Calculated properties

1. SiO2/4H-SiC(11-20) interface, Si atom (bonded to 2 O at 1.62 to 1.84 Å and 2 C at 1.85 to 1.87 Å; 1.9 Å from the defect's centre; 0.7 Å into the 4H-SiC from the interface) at a C vacancy (charge +2; 0.8 Å into the 4H-SiC from the interface) in a stack: PBEsol ΔSCF on HSE06 geometries (remark: atoms' shifts narrowly missed their lab check; one small model of the interface; atoms move off their sites; the frozen core made Si's shifts 12% too large in test molecules) XPS binding-energy shift of Si 2p from the same atom's defect-free value 2.00 eV, initial-state Si 2p binding energy shift relative to the same atom in the defect-free structure 1.91 eV, final-state contribution to the Si 2p core-level shift relative to the same atom without the defect 0.09 eV